Calculated properties

According to scalar-relativistic r2SCAN, a pair of neutral Ne and Kr atoms in vacuum (lowest electronic state found, spin-unrestricted) has a S² expectation value at an internuclear distance of 1 Å of 0.00, a S² expectation value at an internuclear distance of 1.1 Å of 0.00, a S² expectation value at an internuclear distance of 1.2 Å of 0.00, a S² expectation value at an internuclear distance of 1.3 Å of 0.00, a S² expectation value at an internuclear distance of 1.4 Å of 0.00 and a S² expectation value at an internuclear distance of 1.5 Å of 0.00.

At the scalar-relativistic r2SCAN level, a pair of neutral Si and Ru atoms in vacuum (lowest electronic state found, spin-unrestricted) shows a S² expectation value at an internuclear distance of 1.1 Å of 0.00, a S² expectation value at an internuclear distance of 1.2 Å of 0.00, a S² expectation value at an internuclear distance of 1.3 Å of 0.00, a S² expectation value at an internuclear distance of 1.4 Å of 0.00, a S² expectation value at an internuclear distance of 1.5 Å of 2.01 and a S² expectation value at an internuclear distance of 1.6 Å of 2.02.

At the scalar-relativistic r2SCAN level, a pair of neutral Si and Fe atoms in vacuum (lowest electronic state found, spin-unrestricted) shows a S² expectation value at an internuclear distance of 1.1 Å of 0.00, a S² expectation value at an internuclear distance of 1.2 Å of 2.02, a S² expectation value at an internuclear distance of 1.3 Å of 2.03, a S² expectation value at an internuclear distance of 1.4 Å of 2.04, a S² expectation value at an internuclear distance of 1.5 Å of 2.07 and a S² expectation value at an internuclear distance of 1.6 Å of 2.16.

According to scalar-relativistic r2SCAN, a pair of neutral Ca and Zn atoms in vacuum (lowest electronic state found, spin-unrestricted) has a S² expectation value at an internuclear distance of 0.2 Å of 6.01, a S² expectation value at an internuclear distance of 0.25 Å of 2.01, a S² expectation value at an internuclear distance of 0.3 Å of 2.01, a S² expectation value at an internuclear distance of 0.35 Å of 0.00, a S² expectation value at an internuclear distance of 0.4 Å of 0.00 and a S² expectation value at an internuclear distance of 0.45 Å of 0.00.

At the scalar-relativistic r2SCAN level, a pair of neutral Sr and Re atoms in vacuum (lowest electronic state found, spin-unrestricted) shows a S² expectation value at an internuclear distance of 1.4 Å of 0.75, a S² expectation value at an internuclear distance of 1.5 Å of 0.75, a S² expectation value at an internuclear distance of 1.6 Å of 0.76, a S² expectation value at an internuclear distance of 1.8 Å of 0.76, a S² expectation value at an internuclear distance of 2 Å of 3.86 and a S² expectation value at an internuclear distance of 2.2 Å of 3.93.

At the scalar-relativistic r2SCAN level, a pair of neutral Pd and I atoms in vacuum (lowest electronic state found, spin-unrestricted) shows a S² expectation value at an internuclear distance of 0.35 Å of 0.76, a S² expectation value at an internuclear distance of 0.4 Å of 3.76, a S² expectation value at an internuclear distance of 0.45 Å of 0.76, a S² expectation value at an internuclear distance of 0.5 Å of 0.75, a S² expectation value at an internuclear distance of 0.6 Å of 0.75 and a S² expectation value at an internuclear distance of 0.7 Å of 0.76.

At the scalar-relativistic r2SCAN level, an isolated pair of neutral Cu and Os atoms (lowest electronic state found, spin-unrestricted) shows a S² expectation value at an internuclear distance of 0.8 Å of 3.76, a S² expectation value at an internuclear distance of 0.9 Å of 3.76, a S² expectation value at an internuclear distance of 1 Å of 3.76, a S² expectation value at an internuclear distance of 1.1 Å of 3.76, a S² expectation value at an internuclear distance of 1.2 Å of 0.78 and a S² expectation value at an internuclear distance of 1.3 Å of 0.77.

According to scalar-relativistic r2SCAN, a pair of neutral Be and Br atoms in vacuum (lowest electronic state found, spin-unrestricted) has a S² expectation value at an internuclear distance of 0.1 Å of 0.76, a S² expectation value at an internuclear distance of 0.125 Å of 0.76, a S² expectation value at an internuclear distance of 0.15 Å of 0.76, a S² expectation value at an internuclear distance of 0.2 Å of 0.76, a S² expectation value at an internuclear distance of 0.25 Å of 0.76 and a S² expectation value at an internuclear distance of 0.3 Å of 0.76.

At the scalar-relativistic r2SCAN level, a pair of neutral Ti and W atoms in vacuum (lowest electronic state found, spin-unrestricted) shows a S² expectation value at an internuclear distance of 0.7 Å of 0.00, a S² expectation value at an internuclear distance of 0.8 Å of 0.00, a S² expectation value at an internuclear distance of 0.9 Å of 0.00, a S² expectation value at an internuclear distance of 1 Å of 0.00, a S² expectation value at an internuclear distance of 1.1 Å of 0.00 and a S² expectation value at an internuclear distance of 1.2 Å of 0.00.

At the scalar-relativistic r2SCAN level, a pair of neutral P and Cs atoms in vacuum (lowest electronic state found, spin-unrestricted) shows a S² expectation value at an internuclear distance of 0.6 Å of 2.01, a S² expectation value at an internuclear distance of 0.7 Å of 6.01, a S² expectation value at an internuclear distance of 0.8 Å of 6.02, a S² expectation value at an internuclear distance of 0.9 Å of 6.02, a S² expectation value at an internuclear distance of 1 Å of 6.02 and a S² expectation value at an internuclear distance of 1.1 Å of 0.00.

At the scalar-relativistic r2SCAN level, a pair of neutral Se and Kr atoms in vacuum (lowest electronic state found, spin-unrestricted) shows a S² expectation value at an internuclear distance of 3.5 Å of 2.01.

According to scalar-relativistic r2SCAN, a pair of neutral In and W atoms in vacuum (lowest electronic state found, spin-unrestricted) has a S² expectation value at an internuclear distance of 2.6 Å of 8.78.

At the scalar-relativistic r2SCAN level, a pair of neutral Al and Bi atoms in vacuum (lowest electronic state found, spin-unrestricted) shows a S² expectation value at an internuclear distance of 0.6 Å of 0.00, a S² expectation value at an internuclear distance of 0.7 Å of 0.00, a S² expectation value at an internuclear distance of 0.8 Å of 0.00, a S² expectation value at an internuclear distance of 0.9 Å of 0.00, a S² expectation value at an internuclear distance of 1 Å of 0.00 and a S² expectation value at an internuclear distance of 1.1 Å of 0.00.

According to scalar-relativistic r2SCAN, a pair of neutral I and Ba atoms in vacuum (lowest electronic state found, spin-unrestricted) has a S² expectation value at an internuclear distance of 2.4 Å of 0.75 and a S² expectation value at an internuclear distance of 2.6 Å of 0.75.

According to scalar-relativistic r2SCAN, a pair of neutral He and Al atoms in vacuum (lowest electronic state found, spin-unrestricted) has a S² expectation value at an internuclear distance of 0.6 Å of 0.78, a S² expectation value at an internuclear distance of 0.7 Å of 0.78, a S² expectation value at an internuclear distance of 0.8 Å of 0.77, a S² expectation value at an internuclear distance of 0.9 Å of 0.77, a S² expectation value at an internuclear distance of 1 Å of 0.77 and a S² expectation value at an internuclear distance of 1.1 Å of 0.77.

According to scalar-relativistic r2SCAN, a pair of neutral Al and P atoms in vacuum (lowest electronic state found, spin-unrestricted) has a S² expectation value at an internuclear distance of 0.4 Å of 6.01, a S² expectation value at an internuclear distance of 0.45 Å of 0.00, a S² expectation value at an internuclear distance of 0.5 Å of 0.31, a S² expectation value at an internuclear distance of 0.6 Å of 0.00, a S² expectation value at an internuclear distance of 0.7 Å of 0.00 and a S² expectation value at an internuclear distance of 0.8 Å of 0.00.

According to scalar-relativistic r2SCAN, a pair of neutral F and Hf atoms in vacuum (lowest electronic state found, spin-unrestricted) has a S² expectation value at an internuclear distance of 1.1 Å of 0.76, a S² expectation value at an internuclear distance of 1.2 Å of 0.76, a S² expectation value at an internuclear distance of 1.3 Å of 0.77, a S² expectation value at an internuclear distance of 1.4 Å of 0.77, a S² expectation value at an internuclear distance of 1.5 Å of 0.78 and a S² expectation value at an internuclear distance of 1.6 Å of 0.79.

According to scalar-relativistic r2SCAN, a pair of neutral C and Rb atoms in vacuum (lowest electronic state found, spin-unrestricted) has a S² expectation value at an internuclear distance of 0.125 Å of 0.75, a S² expectation value at an internuclear distance of 0.15 Å of 0.75, a S² expectation value at an internuclear distance of 0.2 Å of 0.75, a S² expectation value at an internuclear distance of 0.25 Å of 0.75, a S² expectation value at an internuclear distance of 0.3 Å of 0.75 and a S² expectation value at an internuclear distance of 0.35 Å of 0.75.

According to scalar-relativistic r2SCAN, a pair of neutral Cu and Nb atoms in vacuum (lowest electronic state found, spin-unrestricted) has a S² expectation value at an internuclear distance of 0.7 Å of 6.04, a S² expectation value at an internuclear distance of 0.8 Å of 6.04, a S² expectation value at an internuclear distance of 0.9 Å of 6.04, a S² expectation value at an internuclear distance of 1 Å of 6.03, a S² expectation value at an internuclear distance of 1.1 Å of 6.03 and a S² expectation value at an internuclear distance of 1.2 Å of 6.02.

At the scalar-relativistic r2SCAN level, a pair of neutral P and Ge atoms in vacuum (lowest electronic state found, spin-unrestricted) shows a S² expectation value at an internuclear distance of 1.1 Å of 0.76, a S² expectation value at an internuclear distance of 1.2 Å of 0.76, a S² expectation value at an internuclear distance of 1.3 Å of 0.76, a S² expectation value at an internuclear distance of 1.4 Å of 0.76, a S² expectation value at an internuclear distance of 1.5 Å of 0.76 and a S² expectation value at an internuclear distance of 1.6 Å of 0.76.

At the scalar-relativistic r2SCAN level, a pair of neutral Te and Pt atoms in vacuum (lowest electronic state found, spin-unrestricted) shows a S² expectation value at an internuclear distance of 1.5 Å of 2.01, a S² expectation value at an internuclear distance of 1.6 Å of 2.01, a S² expectation value at an internuclear distance of 1.8 Å of 2.02, a S² expectation value at an internuclear distance of 2 Å of 2.02 and a S² expectation value at an internuclear distance of 2.2 Å of 2.02.

At the scalar-relativistic r2SCAN level, a homonuclear pair of neutral gold atoms in isolation (lowest electronic state found, spin-unrestricted) shows a S² expectation value at an internuclear distance of 0.45 Å of 3.00, a S² expectation value at an internuclear distance of 0.5 Å of 0.00, a S² expectation value at an internuclear distance of 0.6 Å of 0.00, a S² expectation value at an internuclear distance of 0.7 Å of 0.00, a S² expectation value at an internuclear distance of 0.8 Å of 0.00 and a S² expectation value at an internuclear distance of 0.9 Å of 0.00.

According to scalar-relativistic r2SCAN, a pair of neutral C and Ba atoms in vacuum (lowest electronic state found, spin-unrestricted) has a S² expectation value at an internuclear distance of 1 Å of 0.00, a S² expectation value at an internuclear distance of 1.1 Å of 0.00, a S² expectation value at an internuclear distance of 1.2 Å of 0.00, a S² expectation value at an internuclear distance of 1.3 Å of 0.00, a S² expectation value at an internuclear distance of 1.4 Å of 0.00 and a S² expectation value at an internuclear distance of 1.5 Å of 0.00.

At the scalar-relativistic r2SCAN level, an isolated pair of neutral Be and Cs atoms (lowest electronic state found, spin-unrestricted) shows a S² expectation value at an internuclear distance of 0.4 Å of 3.75, a S² expectation value at an internuclear distance of 0.45 Å of 3.75, a S² expectation value at an internuclear distance of 0.5 Å of 3.75, a S² expectation value at an internuclear distance of 0.6 Å of 3.76, a S² expectation value at an internuclear distance of 0.7 Å of 3.76 and a S² expectation value at an internuclear distance of 0.8 Å of 3.76.

According to scalar-relativistic r2SCAN, a pair of neutral Y and Nb atoms in vacuum (lowest electronic state found, spin-unrestricted) has a S² expectation value at an internuclear distance of 0.8 Å of 0.00, a S² expectation value at an internuclear distance of 0.9 Å of 0.00, a S² expectation value at an internuclear distance of 1 Å of 2.01, a S² expectation value at an internuclear distance of 1.1 Å of 2.01, a S² expectation value at an internuclear distance of 1.2 Å of 2.00 and a S² expectation value at an internuclear distance of 1.3 Å of 1.01.

At the scalar-relativistic r2SCAN level, a pair of neutral Ni and Re atoms in vacuum (lowest electronic state found, spin-unrestricted) shows a S² expectation value at an internuclear distance of 1.4 Å of 8.78, a S² expectation value at an internuclear distance of 1.5 Å of 8.78, a S² expectation value at an internuclear distance of 1.6 Å of 8.78, a S² expectation value at an internuclear distance of 1.8 Å of 8.79 and a S² expectation value at an internuclear distance of 2 Å of 8.81.

According to scalar-relativistic r2SCAN, a pair of neutral Tc and Ir atoms in vacuum (lowest electronic state found, spin-unrestricted) has a S² expectation value at an internuclear distance of 0.8 Å of 6.10, a S² expectation value at an internuclear distance of 0.9 Å of 6.04, a S² expectation value at an internuclear distance of 1 Å of 6.03, a S² expectation value at an internuclear distance of 1.1 Å of 6.01, a S² expectation value at an internuclear distance of 1.2 Å of 2.00 and a S² expectation value at an internuclear distance of 1.3 Å of 2.00.

According to scalar-relativistic r2SCAN, a pair of neutral Ca and Ge atoms in vacuum (lowest electronic state found, spin-unrestricted) has a S² expectation value at an internuclear distance of 1.1 Å of 0.00, a S² expectation value at an internuclear distance of 1.2 Å of 0.00, a S² expectation value at an internuclear distance of 1.3 Å of 0.00, a S² expectation value at an internuclear distance of 1.4 Å of 0.00, a S² expectation value at an internuclear distance of 1.5 Å of 0.00 and a S² expectation value at an internuclear distance of 1.6 Å of 0.00.

At the scalar-relativistic r2SCAN level, a pair of neutral V and Y atoms in vacuum (lowest electronic state found, spin-unrestricted) shows a S² expectation value at an internuclear distance of 0.25 Å of 0.00, a S² expectation value at an internuclear distance of 0.3 Å of 0.00, a S² expectation value at an internuclear distance of 0.35 Å of 6.00, a S² expectation value at an internuclear distance of 0.4 Å of 6.01, a S² expectation value at an internuclear distance of 0.45 Å of 6.01 and a S² expectation value at an internuclear distance of 0.5 Å of 0.00.

According to scalar-relativistic r2SCAN, a pair of neutral Ne and Sc atoms in vacuum (lowest electronic state found, spin-unrestricted) has a S² expectation value at an internuclear distance of 0.4 Å of 0.75, a S² expectation value at an internuclear distance of 0.45 Å of 1.06, a S² expectation value at an internuclear distance of 0.5 Å of 3.76, a S² expectation value at an internuclear distance of 0.6 Å of 3.75, a S² expectation value at an internuclear distance of 0.7 Å of 3.75 and a S² expectation value at an internuclear distance of 0.8 Å of 3.75.

At the scalar-relativistic r2SCAN level, a pair of neutral Co and Cd atoms in vacuum (lowest electronic state found, spin-unrestricted) shows a S² expectation value at an internuclear distance of 0.3 Å of 0.75, a S² expectation value at an internuclear distance of 0.35 Å of 0.75, a S² expectation value at an internuclear distance of 0.4 Å of 0.77, a S² expectation value at an internuclear distance of 0.45 Å of 3.76, a S² expectation value at an internuclear distance of 0.5 Å of 0.76 and a S² expectation value at an internuclear distance of 0.6 Å of 0.76.

According to scalar-relativistic r2SCAN, a pair of neutral Al and Tl atoms in vacuum (lowest electronic state found, spin-unrestricted) has a S² expectation value at an internuclear distance of 0.6 Å of 0.00, a S² expectation value at an internuclear distance of 0.7 Å of 0.00, a S² expectation value at an internuclear distance of 0.8 Å of 0.54, a S² expectation value at an internuclear distance of 0.9 Å of 2.01, a S² expectation value at an internuclear distance of 1 Å of 2.01 and a S² expectation value at an internuclear distance of 1.1 Å of 2.02.